crystal, symmetry, system, method, remark, result
amorphous In-Ga-O with In:Ga = 2:1, -, "In atom (bonded to 6 O; 3.50 Å from the defect) at an O vacancy holding two H (charge 0; as two H on metals; the missing O was bonded to 1 In and 2 Ga; nearest metals Ga at 2.0 Å, Ga at 2.1 Å, In at 2.4 Å, In at 2.9 Å and Ga at 3.6 Å)", r2SCAN, "such values missed their lab check, which had only other elements; a learned potential made the glass", QCC C_Q for In-115 -228 MHz; asymmetry η_Q of the quadrupole coupling tensor 0.88
the reaction H2* → 2 H* on Rh(100), -, -, r²SCAN+rVV10//rev-vdW-DF2, the same calculation in rev-vdW-DF2 missed its lab check; it probably has a faster way to split; no saddle was found on the path, energy of the highest point on the proposed path relative to the adsorbed reactant 0.03 eV; E_max of the proposed path vs. gas-phase reactant -0.05 eV
amorphous In-Ga-Zn-O (In:Ga:Zn = 1:2:1), -, "O atom (bonded to 2 Ga and 1 Zn; 2.90 Å from the defect) at an O vacancy (charge 0; the missing O was bonded to 1 In, 1 Ga and 1 Zn; nearest metals Ga at 1.6 Å, Zn at 1.8 Å, In at 2.5 Å, Zn at 3.2 Å and Ga at 3.3 Å)", r2SCAN, "such values missed their lab check; a learned potential made the glass; the sign means little, as η is near 1", ¹⁷O NMR quadrupolar coupling parameter C_Q -4.84 MHz; asymmetry η_Q of the quadrupole coupling tensor 0.90
SiCl4* dissociation into SiCl3* and Cl* on Si-terminated TaSi2(10-12) with 15.7 preadsorbed F atoms per nm², -, supercell area of 1.53 nm², harmonic transition-state theory on RPBE//rev-vdW-DF2, "the surface itself rearranges; the layer rearranges into a lower form than its reference; the layer has a lower arrangement that the search missed; the barrier may be far too high, as the path may not begin at the reactant's lowest pose; counts from the reactant's rearranged layer; the top may be too high, as its layer is in a higher form than the reactant's; the search may have missed a lower arrangement of the layer; may include a further rebuilding of the surface; may be too fast, as any rise to the separated fragments isn't counted; the reactant is unbound in this method, so this means little", log₁₀ of the forward rate constant k_f (s⁻¹) at 200 °C -20.6; log₁₀ of the forward rate constant k_f (s⁻¹) at 300 °C -14.9; log₁₀ of the forward rate constant k_f (s⁻¹) at 400 °C -10.9
TS2 for the aqueous HO2⁻ oxidation of the Si-Ge bond in the Si(OH)3-Ge(SiH3)3 cluster model of SiGe, -, "3 further explicit waters, etchant at 1 mol/L, multistep oxidation; at this point: Si-Ge breaks", B3LYP-D4/C-PCM, -, Si–Ge distance to the leaving group 3.015 Å; imag. freq. (abs. value) 67 cm-1
amorphous In2O3, -, "reaction In-O + H2 → In-H + H-O of one molecule with one In-O bond, at one 2.23 Å bond picked as typical, with the attacked In bonded to 6 O, and the leaving O to 4 In at angles of 101°, 103° and 114° to the bond", r²SCAN+rVV10, "barely checked against measurements; a learned potential made the glass; other bonds change too; probably about 0.2 eV too low, to judge by coupled cluster on molecules; the search is unsure in glasses with a metal; reducing the cations instead may be far more favourable", energy barrier relative to the most stable pre-reaction complex at the bond 0.57 eV
Si vacancy near the Ge/Si(001) interface with the Ge pseudomorphic, -, "site with 4 bonded Si neighbours, 7.5 Å into Si from interface 1", r2SCAN, one site in one model; one charge is only metastable; the same calculation in HSE06 missed its lab check, "ε(0/-1) − E_VBM, Ge -0.37 eV; ε(-1/-2) − E_VBM, Ge -0.27 eV"
low quartz (O2Si), -, "interstitial Na adjacent to C substituting for Si, charge 0, spin 1/2, about C1 symmetry, nucleus: Si with 4 O at 1.61 to 1.62 Å, 2.9 Å from the atom with the most spin", DD-PBE0 on HSE06 geometries, -, net unpaired spin inside the atomic Voronoi polyhedron 0.017 electrons
Sn solute atom in the [001]-tilt Σ5 (310) symmetric grain boundary of bcc W, -, "one solute per 0.79 nm² of GB, occupying the most loosely packed W site", r2SCAN, this method missed its lab check, E_seg vs. substitutional solute in bulk W (E_seg < 0: segregation favored) -1.03 eV
third intermediate in the aqueous cleavage of the Si-Si bond of SiH(SiH3)2-SiH3 (a cluster model of silicon) by F⁻, -, "4 further explicit waters, etchant at 1 mol/L, associative path; at this point: with the bond broken and a new group on the center", ωB97M-V/SMD//B3LYP-D4, -, IAO charge on the central Si atom 0.71 e; partial charge on the leaving silicon from intrinsic atomic orbital analysis -0.28 e
beta-Si3N4, P63/m, "Al on Si's site next to C on N's site, in its lowest form at each charge", r2SCAN, the pair may not be bound; not checked against measurements, "relaxation volume in charge state -1 with the Fermi level at the valence band maximum 8.5 Å3; relaxation volume (charge state -1, electron reservoir at the CBM) 6.2 Å3"
"Si2Cl6* → SiCl2SiCl3* + Cl* on CoSi2(111), Si-terminated, 1.8 PF3 nm⁻² precoverage", -, supercell area of 1.12 nm², harmonic transition-state theory on RPBE//rev-vdW-DF2, "may be too fast, as any rise to the separated fragments isn't counted; the reactant is unbound in this method, so this means little", log₁₀ of the forward rate constant k_f (s⁻¹) at 200 °C -2.9; log₁₀ of the forward rate constant k_f (s⁻¹) at 300 °C -0.2; log₁₀ of the forward rate constant k_f (s⁻¹) at 400 °C 1.7
amorphous In-Ga-O with In:Ga = 1:2, -, "O atom (neighbours Ga at 1.83 Å (which has 5 O), Ga at 1.93 Å (5 O), In at 2.16 Å (6 O)), defect-free, melt-quenched sample 6, broadened by 1 eV, energy scale aligned to the experimental peak of ZnO", LAK with a full core hole on r²SCAN geometries, such values missed their lab check; a learned potential made the glass, leading-edge position of the O K-edge XAS at σ_abs = 0.25 Mb 532.44 eV; O K-edge XAS centroid (528–548 eV) 538.84 eV; O K-edge XAS peak position (1st of 4 peaks) 534.3 eV; absorption peak position E_peak at the O K edge (peak 2 of 4) 535.6 eV; O K-edge absorption peak energy (3rd of 4 peaks) 538.9 eV; O K-edge XANES peak energy (peak 4 of 4) 543.4 eV
"oxygen interstitial defect in a-In-Ga-O, In/Ga = 1/5", -, "at a site where it relaxes in charge state 0 to a peroxide ion, with O–Ga bonds of 2.00 and 2.09 Å on one O and 1.87 and 1.99 Å on the other", HSE06 (relaxed in HSE06), "a learned potential made the glass; not checked against measurements, and a related check on crystals missed; the RPA puts such levels lower in energy; one site in one model; includes a lasting rearrangement of the glass", (0/-2) defect level below the bottom of the conduction band 1.39 eV
"N-doped Si3Ge (P-4m2, 1.56% of Ge sites substituted, 1.9×10²⁰ cm⁻³)", -, "ordered alloy, neutral dopant supercell, cell not relaxed after doping (undoped r2SCAN lattice), m site, no spin-orbit", LAK on r²SCAN geometries, "not checked against measurements; another form is close in energy, and other methods may prefer it", "doping-induced valence band edge shift (aligned at the host cores) -0.004 eV; Bloch spectral weight of the VB edge 92 %; projection of the VBM state onto N 0.5 %; VBM exchange splitting ΔE_ex (minority − majority) -0.011 eV; conduction-band shift ΔE_c relative to the undoped crystal, aligned at the host cores -0.017 eV; Bloch spectral weight of the CB edge 75 %"
pristine molybdenum (110) substrate, -, "B atom (in B2H5; bonded to 3 H and B, and to 3 Mo of the surface) of the adsorbed product of the step B2H6 → H* + B2H5* (B2H6 dissociates at its B-H bond), areal coverage of 0.89 per square nanometer", PBEsol ΔSCF on r²SCAN+rVV10 geometries, not checked against measurements; the product may have lower forms, vacuum-referenced B 1s binding-energy shift (work function of the adsorbate-free surface added) vs. gas-phase B2H6 (B bonded to 4 H and B) -2.51 eV